Computed values

rev-vdW-DF2 gives the band of the Si-O stretch of OH bonded to Hf and Si (mixed with the motion of the slab's own bonds; one mode per cell) at the reacting site before the step O-H* + (O)2HfCl2* → (O)3HfCl* + HCl (earlier: HfCl4 binds at O-H and loses Cl as HCl, then the grafted group loses Cl as HCl to another O-H) on amorphous SiO2 with 4.1 OH per nm² (1.5 nm² cell) (remark: one small patch, and a learned potential made the glass) an average length of the stretching bonds of 1.696 Å.

DFT-PBEsol gives the band of the symmetric C-H stretch of CH3 bonded to Si (one mode per cell) at the reacting site after the step SiH3CH3(g) → SiH2CH3* + H* (at the two atoms of one dimer (bare Ge and bare Ge)) on H/Si(001)-(2×1) (fully covered apart from the reacting sites) (slab model with a cell area of 2.4 nm²) (remark: the product may have lower forms) an average length of the stretching bonds of 1.103 Å.